Calculations on the monoclinic MgCdSe₂(010) surface (Cm) (film thickness 10.6 Å) with hybrid DFT (HSE06) yield a calculated smallest direct gap of 2.839 eV.
Calculations on the orthorhombic Cd₂HgS₃(100) surface (Cmc2₁) (film thickness 12.4 Å) with hybrid DFT (HSE06) yield a calculated smallest direct gap of 2.152 eV.
With rSCAN, we obtain for a freestanding sheet of rhombohedral Ga₂SeS (R3m) (thickness 1 layer) a calculated smallest direct gap of 2.875 eV.
With hybrid DFT (HSE06), we obtain for the rhombohedral InGa₃P₃As(112̄0) surface (R3m) (film thickness 5.9 Å) a calculated smallest direct gap of 1.217 eV.